DFT results

formula	symmetry	system	theory	remark	result	experimental value
trigonal ordered W$_{0.5}$Mo$_{0.5}$N	P-3m1	-	DFT-PBE	-	DOS within ~0.2 eV of E$_F$ 0.435 states/eV per atom; Fermi-surface average of v$_F$ 7.384 10⁵ m/s	-
trigonal InBAs$_2$	P3m1	-	MS2	-	DOS within ~0.2 eV of E$_F$ 0.128 states/eV per atom	-
hexagonal Nb$_4$VN$_5$	P-6m2	+1% (0001) biaxial strain	DFT-PBE	-	DOS within ~0.2 eV of E$_F$ 0.147 states/eV per atom	-
trigonal ordered Sn$_{1.5}$Ge$_{0.5}$C	P3m1	-	PBE+SOC	doubtful: the k-mesh, or the interpolation on it, may be too coarse	DOS within ~0.2 eV of E$_F$ 0.240 states/eV per atom	-
SrNi2Ag3	P6/mmm	+1% biaxial strain in the (0001) plane, other dimensions held	DFT (r2SCAN)	doubtful	DOS within ~0.2 eV of E$_F$ 0.520 states/eV per atom	-
tetragonal BaRu$_2$P$_2$	I4/mmm	-	AM05	-	DOS within ~0.2 eV of E$_F$ 0.324 states/eV per atom	-
SiSn	Fm-3m	-	PW91	-	DOS within ~0.2 eV of E$_F$ 0.549 states/eV per atom; Fermi-surface average of v$_F$ 12.82 10⁵ m/s; G$_{VRH}$ 23.20 GPa; aggregate Young's modulus Y (VRH) 61.99 GPa; relative total energy (P3m1 phase taken as zero) 219.9 meV atom⁻¹; Poisson's ratio (Voigt–Reuss–Hill average) 0.336	-
VZrS2Se2	P-3m1	-1.5% biaxial strain in the (0001) plane	PBE+D3(BJ)	-	DOS within ~0.2 eV of E$_F$ 0.411 states/eV per atom; degree of spin polarisation around E$_F$ 54.39 %; maximum spin magnetic moment on a single atom 1.142 Bohr magnetons; E$_{strain}$ 3.905 meV atom⁻¹; ⟨σ$_∥$⟩ (tension positive) -1.931 GPa	-
orthorhombic ordered TiSi$_{0.5}$Ge$_{0.5}$	Pmmm	-2.4% (100) biaxial strain	DFT-PBE	-	DOS within ~0.2 eV of E$_F$ 0.603 states/eV per atom; E$_{strain}$ 10.63 meV atom⁻¹; ⟨σ$_∥$⟩ (tension positive) -4.555 GPa	-
hexagonal AgPb$_2$	P6/mmm	-	LAK	-	DOS within ~0.2 eV of E$_F$ 0.481 states/eV per atom; Fermi-surface average of v$_F$ 8.883 10⁵ m/s	-
orthorhombic MnCoNi$_2$	Pmmm	(001) plane strained biaxially by -2.4%, remaining dimensions unchanged	DFT (r2SCAN)	not the ground state	DOS within ~0.2 eV of E$_F$ 0.503 states/eV per atom; Fermi-surface average of v$_F$ 4.545 10⁵ m/s; degree of spin polarisation around E$_F$ -47.19 %; maximum spin magnetic moment on a single atom 3.476 Bohr magnetons	-
trigonal MnSiSb$_2$	P3m1	+3% (0001) biaxial strain	DFT-PBE	-	DOS within ~0.2 eV of E$_F$ 0.492 states/eV per atom; Fermi-surface average of v$_F$ 4.181 10⁵ m/s; degree of spin polarisation around E$_F$ -32.70 %; maximum spin magnetic moment on a single atom 3.385 Bohr magnetons	-
Ge2SiC3	P3m1	-	r2SCAN+rVV10	-	DOS within ~0.2 eV of E$_F$ 0.186 states/eV per atom	-
orthorhombic Nb$_2$CSi	Pmmn	P = 16 GPa	DFT-PBE	-	DOS within ~0.2 eV of E$_F$ 0.566 states/eV per atom	-
tetragonal Ir$_2$RhNiAl$_4$	P4mm	+2.25% (001) biaxial strain	DFT-PBE	-	DOS within ~0.2 eV of E$_F$ 0.328 states/eV per atom; E$_{strain}$ 7.374 meV atom⁻¹; ⟨σ$_∥$⟩ (tension positive) 5.010 GPa	-
HfZr3N4	C2/m	-	LAK	-	DOS within ~0.2 eV of E$_F$ 0.302 states/eV per atom	-
orthorhombic BAlPSb	Pmm2	-	PBE+D3(BJ)	-	DOS within ~0.2 eV of E$_F$ 0.300 states/eV per atom; Fermi-surface average of v$_F$ 5.818 10⁵ m/s	-
cubic LiInAuSn	F-43m	-	DFT (r2SCAN)	-	DOS within ~0.2 eV of E$_F$ 0.426 states/eV per atom; Fermi-surface average of v$_F$ 9.245 10⁵ m/s	-
rhombohedral Nb$_4$WSi$_5$	R-3m	-	DFT (r2SCAN)	-	DOS within ~0.2 eV of E$_F$ 0.594 states/eV per atom	-
Ti3NbC4	P-43m	-1% uniaxial strain along [110]	DFT (r2SCAN)	-	DOS within ~0.2 eV of E$_F$ 0.388 states/eV per atom	-
δ-WN	P-6m2	-	DFT-PBE	-	DOS within ~0.2 eV of E$_F$ 0.530 states/eV per atom; Fermi-surface average of v$_F$ 6.909 10⁵ m/s	-
orthorhombic ordered Zr$_{0.5}$Ti$_{0.5}$Si	Cmmm	-	DFT-PBE	-	DOS within ~0.2 eV of E$_F$ 0.556 states/eV per atom	-
fcc Ni	-	-	DFT-PBEsol	-	DOS within ~0.2 eV of E$_F$ 1.721 states/eV per atom; Fermi-surface average of v$_F$ 2.774 10⁵ m/s; degree of spin polarisation around E$_F$ -79.17 %; maximum spin magnetic moment on a single atom 0.654 Bohr magnetons	ordered moment = 0.6 μB (fcc, for Ni, 0 K, neutron diffraction)
cubic PtFe	Pm-3m	fixed CoFe cell	DFT (r2SCAN)	-	DOS within ~0.2 eV of E$_F$ 0.868 states/eV per atom; Fermi-surface average of v$_F$ 4.502 10⁵ m/s; degree of spin polarisation around E$_F$ -79.82 %; maximum spin magnetic moment on a single atom 2.915 Bohr magnetons	unstrained PtFe (chemically ordered): ordered moment = 2.8 μB (for Fe, neutron diffraction)
tetragonal InSnTe$_2$	P4/mmm	+0.5% (001) biaxial strain	DFT (LDA)	-	DOS within ~0.2 eV of E$_F$ 0.416 states/eV per atom; Fermi-surface average of v$_F$ 6.195 10⁵ m/s; E$_{strain}$ 0.291 meV atom⁻¹; ⟨σ$_∥$⟩ (tension positive) 0.542 GPa	-
orthorhombic TiVGe$_2$	Pmm2	-	DFT-PBE	-	DOS within ~0.2 eV of E$_F$ 0.670 states/eV per atom; Fermi-surface average of v$_F$ 3.906 10⁵ m/s; G$_{VRH}$ 59.40 GPa; aggregate Young's modulus Y (VRH) 155.4 GPa; Poisson's ratio (Voigt–Reuss–Hill average) 0.308; isotropic aggregate V$_P$ 5.704 km s⁻¹	-
rhombohedral Ni$_3$Cu$_3$Sn$_2$	R-3m	-	AM05	-	DOS within ~0.2 eV of E$_F$ 0.430 states/eV per atom	-
trigonal VMoC	P3m1	-0.5% (11-20) biaxial strain	DFT (r2SCAN)	-	DOS within ~0.2 eV of E$_F$ 0.466 states/eV per atom; Fermi-surface average of v$_F$ 4.880 10⁵ m/s; E$_{strain}$ 1.120 meV atom⁻¹; ⟨σ$_∥$⟩ (tension positive) -2.923 GPa	-
tetragonal Li$_3$Ge$_2$	P4/mbm	-	DFT-PBE	doubtful	DOS within ~0.2 eV of E$_F$ 0.279 states/eV per atom	-
VHf$_2$S$_6$	-	nanosheet	revPBE	-	DOS within ~0.2 eV of E$_F$ 0.492 states/eV per atom; degree of spin polarisation around E$_F$ 97.91 %; maximum spin magnetic moment on a single atom 1.047 Bohr magnetons	-
monoclinic Ti$_3$NiSi$_4$	Pm	-0.75% uniaxial strain parallel to [001]	DFT-PBEsol	-	DOS within ~0.2 eV of E$_F$ 0.534 states/eV per atom	-
γ-Cu3Sn	Fm-3m	at 3 GPa	DFT (LDA)	doubtful	DOS within ~0.2 eV of E$_F$ 0.208 states/eV per atom	-